Calculated properties

Bi2In3Ca in C2/c, no. 15, (100) slab, 10.6 Å film | WC (remark: doubtful) | density of electronic states g(E) within roughly 0.2 eV on either side of the Fermi level: 0.428 states/eV per atom
Cu3Mn3Se8 in R-3m, no. 166, neutral point defect Mn_Cu (4-fold site), 28-atom cell, from the pure elements | PBEsol | ΔEf: 0.30 eV
PtNi3La2Si2Ge2 in I212121, no. 24 | SevenNet-0 (machine-learned potential) | formation energy: -0.84 eV/atom
2H-NbSe2 in P63/mmc, P substituting for Se, 1 in 16 | r2SCAN+D3(BJ) (remark: doubtful: the cells may differ in a second way, such as a distortion that only some of them made, so their differences needn't come from the stated change) | density of electronic states g(E) within roughly 0.4 eV on either side of the Fermi level: 0.536 states/eV per atom
La4PtCu3 in Pmm2 | MACE-MPA-0 (machine-learned potential) | formation energy: -0.44 eV/atom
ZnHgSeTe in P3m1, no. 156, (11-20) slab, 8.6 Å film | r2SCAN+D4+SOC (remark: doubtful: it includes the strain energy of another functional's geometry) | γ_surf: 0.22 J m⁻²
SnV7 in I4/mmm, no. 139, (100) slab, 10.6 Å film | HSE06 (remark: doubtful: it includes the strain energy of another functional's geometry) | γ_surf: 2.49 J m⁻²
ZnFeLa2O6 in R-3, no. 148 | r2SCAN (remark: doubtful: the cell's symmetry or starting geometry may have kept it from a lower structure) | density of electronic states g(E) within roughly 0.4 eV on either side of the Fermi level: 0.150 states/eV per atom | spin polarisation in the vicinity of the Fermi level: 96.68 %
cubic perovskite MoBaO3 in Pm-3m, no. 221 | rev-vdW-DF2 | density of electronic states g(E) within roughly 0.4 eV on either side of the Fermi level: 0.427 states/eV per atom
Sr5Ge3 in I4/mcm, no. 140, point defect Sb_Ge (9-fold site), 1 in 12 | HISS | density of electronic states g(E) within roughly 0.4 eV on either side of the Fermi level: 0.186 states/eV per atom
ZnBe3Te4 in P-43m, no. 215, point defect Sb_Te, 1 in 32 | r2SCAN+SOC (remark: doubtful: it includes the strain energy of another functional's geometry) | ΔE_sub: 1.72 eV
CaGaI3 in C2/m, neutral Ca vacancy, 30-atom cell, from the pure elements | PBEsol | ΔEf: 4.59 eV
Nb6CP2 in C2/m, (110) surface, 12.7 Å film | r2SCAN+SOC | density of electronic states g(E) within roughly 0.2 eV on either side of the Fermi level: 0.599 states/eV per atom
Ge3Si in R3m, no. 160, neutral point defect Si_Ge (site 3 of 6), 72-atom cell, Ge-rich | r2SCAN | ΔEf: -0.07 eV
Al4Au3La2Ge in C222, no. 21, point defect Ga_Al (site 3 of 3), 1 in 12 | HISS | density of electronic states g(E) within roughly 0.4 eV on either side of the Fermi level: 0.298 states/eV per atom
BaCd in Pm-3m, (110) surface, 5.9 Å film | r2SCAN | work function Φ: 2.43 eV